r2SCAN with hybrid band edges run on amorphous Al0.7Si0.3N1.1/4H-SiC interface (remark: a learned potential made the glass; this method missed its lab check) finished: valence band offset (VBO, barrier for holes) = 0.107 eV